Calculated properties

[rev-vdW-DF2] the reaction Ir(cod)(Cp)* → Ir(cyclo[CCH2CH2CHCHCH2CH2CH])(Cp)* + H* on Ir(211) precovered with 5.5 H per nm², 1.82 nm² cell, cod: 1,5-cyclooctadiene (remark: this method missed its lab check on clean surfaces' barriers; an adsorbate's ring lies on the surface, and has nearly left its metal; the barrier may be far too high, as the path may not begin at the reactant's lowest pose): activation barrier from the adsorbed reactant = 0.53 eV